crystalline Si₃Ge (P-4m2) with 2.5×10²⁰ cm⁻³ of As impurities at 2.08% Ge-site occupancy, ordered alloy, periodic dopants in charge state q = 0, undoped lattice parameters from r2SCAN, w/o SOC by LAK on r²SCAN geometries (remark: the same calculation in HSE06 missed its lab check; the sampled k-points may miss some valleys) -> E_F relative to the VB edge 1.111 eV, electron effective mass from the plasma frequency 0.456 m₀, bare plasma energy 0.872 eV